First-principles data

When MoCl5 adsorption on fluorinated rutile-phase TiO2(110) (5.2 F_t and 5.2 F_br per nm²) (molecular adsorbate, areal density 0.87 nm⁻²) is calculated with RPBE-D3//r2SCAN+rVV10 (remark: not checked against measurements; the gap nearly closes, so it's sensitive to the cell and method; depends on the slab's thickness; the surface is metastable, as it has a lower form), the adsorption energy (negative if bound) is -0.64 eV.

When SiF3N(CH3)2* on Co/Si-terminated CoSi2(110) is calculated with optB88-vdW//rev-vdW-DF2 (remark: the same calculation in rev-vdW-DF2 missed its lab check), the adsorption energy (negative if bound) is -0.69 eV and the formation energy (against CH4(g), NH3(g), SiH4(g), HF(g) and H2(g)) is -3.47 eV.

When aniline adsorbed on α-cristobalite SiO2(101) with 4.9 NH2 per nm² (molecular adsorbate, areal density 0.61 nm⁻²) is calculated with HSE06-D3//r2SCAN+rVV10 (remark: not checked against measurements; the surface is metastable, as it has a lower form), the adsorption energy (negative if bound) is -0.78 eV.

We ran ωB97M-V//r2SCAN+rVV10 on CHF3 on chlorine-terminated monoclinic HfO2(-111) with terminal and bridging Cl densities of 2.3 and 6.9 per nm² (molecular adsorbate, areal density 0.76 nm⁻²) (remark: not checked against measurements) and found that its adsorption energy (negative if bound) is -0.27 eV.

We ran rev-vdW-DF2 on SiMe2(NMe2)2 adsorbed on bare TiN(111), ending in Ti (molecular adsorbate, areal density 1.08 nm⁻²) (remark: the same calculation in r2SCAN+rVV10 missed its lab check; at best metastable, as a reacted form is lower in r2SCAN+rVV10) and found that its adsorption energy (negative if bound) is -1.39 eV.

When H2O on CH2CHCH2-precovered Rh(211) (2.8 CH2CHCH2/nm²) (simulation cell of 1.07 nm² in the surface plane) is calculated with r2SCAN+rVV10//rev-vdW-DF2 (remark: the same calculation in rev-vdW-DF2 missed its lab check on clean surfaces; the slab's lower magnetic state isn't used), the adsorption energy (negative if bound) is -0.61 eV and the change in adsorption energy from the clean surface (positive if weaker) is 0.18 eV.

When BH3 on the (111) surface of iridium precovered with 7.8 chlorine atoms per nm² (simulation cell of 1.03 nm² in the surface plane) is calculated with optB88-vdW//rev-vdW-DF2 (remark: the same calculation in rev-vdW-DF2 missed its lab check on clean surfaces; the layer rearranges into a higher form than its reference, and a lower one may exist; the search may have missed a lower arrangement of the layer), the adsorption energy (negative if bound) is -1.64 eV and the change in adsorption energy from the clean surface (positive if weaker) is 0.85 eV.

We ran RPBE//rev-vdW-DF2 on chd adsorbed on Ru(0001) precovered with 11.8 F per nm² (1.02 nm² cell, chd: 1,3-cyclohexadiene) (remark: the same calculation in rev-vdW-DF2 missed its lab check on clean surfaces; includes a transfer of charge that depends on the cell, and is probably overstated) and found that its adsorption energy (negative if bound) is -0.44 eV.

When SiH2I2 on the Co/Si-terminated CoSi(100) surface at an initial Si adatom coverage of 13.7 nm⁻² (simulation cell of 1.17 nm² in the surface plane) is calculated with RPBE//rev-vdW-DF2 (remark: the same calculation in rev-vdW-DF2 missed its lab check on clean surfaces), the adsorption energy (negative if bound) is 0.29 eV.

When CO on GaN(10-10) where each outermost Ga holds one NH2 and each outermost N holds one H (molecular adsorbate, areal density 1.01 nm⁻²) is calculated with ωB97M-V//r2SCAN+rVV10 (remark: not checked against measurements; at best metastable, as a reacted form is lower in r2SCAN+rVV10), the adsorption energy (negative if bound) is -0.18 eV.

When Ni(PF3)4 adsorbed on Al/Ni-terminated NiAl(110) precovered with 7.3 CH3 per nm² (1.64 nm² cell) is calculated with rev-vdW-DF2 (remark: this method missed its lab check on clean surfaces), the adsorption energy (negative if bound) is -0.50 eV and the change in adsorption energy from the clean surface (positive if weaker) is -0.06 eV.

We ran r2SCAN+rVV10//rev-vdW-DF2 on SiHCl3 adsorbed on Si-terminated Mo3Si(110) precovered with 3.7 N(CH3)2 per nm² (1.35 nm² cell) (remark: the same calculation in rev-vdW-DF2 missed its lab check on clean surfaces; the search may have missed a lower arrangement of the layer) and found that its adsorption energy (negative if bound) is -0.38 eV.

We ran RPBE-D3//r2SCAN+rVV10 on Hf(NEtMe)4 adsorbed on fluorinated bixbyite Y2O3(111), with 3.1 bridging F per nm² (molecular adsorbate, areal density 0.52 nm⁻²) (remark: not checked against measurements) and found that its adsorption energy (negative if bound) is -1.65 eV.

We ran rev-vdW-DF2//r2SCAN+rVV10 on iPrOH adsorbed on hydroxylated wurtzite ZnO(0001), with 5.6 bridging OH per nm² (molecular adsorbate, areal density 0.92 nm⁻²) (remark: not checked against measurements; the slab has an unscreened polarization field; at best metastable, as a reacted form is lower in r2SCAN+rVV10; a bond of the surface opens) and found that its adsorption energy (negative if bound) is -1.11 eV.

When CH4 adsorbate on the clean (110) surface of copper (molecular adsorbate, areal density 0.93 nm⁻²) is calculated with rev-vdW-DF2 (remark: the same calculation in r2SCAN+rVV10 missed its lab check), the adsorption energy (negative if bound) is -0.11 eV.

We ran rev-vdW-DF2//r2SCAN+rVV10 on adsorbed H2O2 on clean Cu2O(111) (molecular adsorbate, areal density 0.81 nm⁻²) (remark: at best metastable, as a reacted form is lower in r2SCAN+rVV10) and found that its adsorption energy (negative if bound) is -1.06 eV.

We ran vdW-DF2 on Mo(CO)6 adsorbate on the clean (111) surface of aluminum (molecular adsorbate, areal density 0.91 nm⁻²) (remark: the same calculation in r2SCAN+rVV10 missed its lab check; at best metastable, as a reacted form is lower in r2SCAN+rVV10) and found that its adsorption energy (negative if bound) is -0.37 eV.

We ran ωB97M-V//r2SCAN+rVV10 on NH2 adsorbed on AlN(10-10), with one F on each top Al and one H on each top N (coverage 1.08 per nm², intact) (remark: not checked against measurements) and found that its adsorption energy (negative if bound) is -0.58 eV.

We ran RPBE-D3//r2SCAN+rVV10 on HCOOH adsorbed on the hydroxylated bixbyite In2O3 (111) surface (3.4 bridging OH nm⁻²) (molecular adsorbate, areal density 0.56 nm⁻²) (remark: not checked against measurements; at best metastable, as a reacted form is lower in r2SCAN+rVV10) and found that its adsorption energy (negative if bound) is -0.39 eV.

When Al(CH3)3 adsorbed on Al/Sc-terminated Al3Sc(111) precovered with 8.6 CH3 per nm² (1.16 nm² cell) is calculated with r2SCAN+rVV10//rev-vdW-DF2 (remark: the same calculation in rev-vdW-DF2 missed its lab check on clean surfaces), the adsorption energy (negative if bound) is -0.64 eV.

We ran RPBE//rev-vdW-DF2 on Si2H6 on iPr-amd-precovered Ni/Si-terminated NiSi(111) (1.3 iPr-amd/nm²) (1.54 nm² cell, iPr-amd: N,N'-diisopropylacetamidinate) (remark: the same calculation in rev-vdW-DF2 missed its lab check on clean surfaces; an adsorbed state may be short-lived) and found that its adsorption energy (negative if bound) is 0.25 eV.

When CF2 adsorbed on diamond(111), with one H on each top C atom (coverage 1.14 per nm², intact) is calculated with RPBE-D3//r2SCAN+rVV10 (remark: not checked against measurements), the adsorption energy (negative if bound) is -0.11 eV.

We ran ωB97M-V//r2SCAN+rVV10 on Ta(NtBu)(NEt2)3 adsorbed on a free monolayer of WSe2 (molecular adsorbate, areal density 0.66 nm⁻²) (remark: not checked against measurements) and found that its adsorption energy (negative if bound) is -1.24 eV.

When SiHCl3 on the Si-precovered (16.9 atoms nm⁻²), Si-terminated tetragonal MoSi2(112) surface (simulation cell of 1.24 nm² in the surface plane) is calculated with RPBE//rev-vdW-DF2 (remark: the same calculation in rev-vdW-DF2 missed its lab check on clean surfaces; the surface itself rearranges; the layer rearranges into a lower form than its reference; the layer has a lower arrangement that the search missed), the adsorption energy (negative if bound) is 0.30 eV and the change in adsorption energy from the clean surface (positive if weaker) is 0.07 eV.

When CH2CHNH2 on the Al-terminated (10-11) surface of Ni2Al3 is calculated with r2SCAN+rVV10//rev-vdW-DF2 (remark: the same calculation in rev-vdW-DF2 missed its lab check), the adsorption energy (negative if bound) is -2.48 eV and the formation energy (against CH4(g), NH3(g) and H2(g)) is 0.65 eV.

We ran r2SCAN+rVV10 on MoO2Cl2 adsorbed on fluorinated monoclinic ZrO2(001), with 7.5 bridging F per nm² (coverage 0.93 per nm², intact) (remark: not checked against measurements) and found that its adsorption energy (negative if bound) is -2.06 eV.

We ran optB88-vdW//rev-vdW-DF2 on SiCl4 on Si-terminated MnP-type RhSi(011) (cell axes b < a < c) pre-covered with 7.6 Cl/nm² (simulation cell of 1.58 nm² in the surface plane) (remark: the same calculation in rev-vdW-DF2 missed its lab check on clean surfaces) and found that its adsorption energy (negative if bound) is -0.47 eV and its change in adsorption energy from the clean surface (positive if weaker) is 0.09 eV.

We ran RPBE-D3//r2SCAN+rVV10 on RuCp2 adsorbed on Si(111), with one F on each top Si atom (coverage 0.87 per nm², intact) (remark: not checked against measurements; the gap nearly closes, so it's sensitive to the cell and method; an idealized termination) and found that its adsorption energy (negative if bound) is -0.40 eV.

When AlI3 on Al/Co-terminated CoAl(110) in the presence of preadsorbed CO (6.6 × 10¹⁴ cm⁻²) (simulation cell of 0.91 nm² in the surface plane) is calculated with optB88-vdW//rev-vdW-DF2 (remark: the same calculation in rev-vdW-DF2 missed its lab check on clean surfaces), the adsorption energy (negative if bound) is -1.51 eV.

We ran HSE06-D3//r2SCAN+rVV10 on HNMe2 adsorbed on fluorinated α-Al2O3(0001), with 5.1 terminal F and 5.1 bridging F per nm² (coverage 0.73 per nm², intact) (remark: not checked against measurements; a bond of the surface opens) and found that its adsorption energy (negative if bound) is -1.87 eV.

When Cl adsorbed on the Al/Ir-terminated (110) surface of IrAl with 3.9 preadsorbed I atoms per nm² (simulation cell of 1.02 nm² in the surface plane) is calculated with rev-vdW-DF2 (remark: this method missed its lab check on clean surfaces), the adsorption energy (negative if bound) is -2.97 eV and the change in adsorption energy from the clean surface (positive if weaker) is 0.33 eV.

When EtCpH adsorbed on Al/Ru-terminated RuAl(110) (EtCpH: 1-ethylcyclopentadiene) is calculated with optB88-vdW//rev-vdW-DF2 (remark: the same calculation in rev-vdW-DF2 missed its lab check), the adsorption energy (negative if bound) is -2.05 eV and the formation energy (against CH4(g) and H2(g)) is 5.03 eV.